Within MACE-MPA-0 (machine-learned potential), RePdAgIn in F-43m is found to have a volume of 17.1 Å³/atom.
Within GW (G₀W₀@PBE), rubidium bromide in Pm-3m is found to have a computed band gap of 6.89 eV. Measurements on RbBr (rocksalt, Fm-3m) find a band gap of 7.4 eV.